Calculated properties

crystal & case & functional & remark & ⁷¹Ga quadrupolar coupling constant C_Q [MHz] \\
\hline
amorphous InGaZnO4 of low density (5.24 g/cm³) & Ga atom (bonded to 4 O at 1.82 to 1.90 Å), defect-free, quenched sample 8 & r2SCAN with semicore states & such values missed their lab check; a learned potential made the glass & 15.7 \\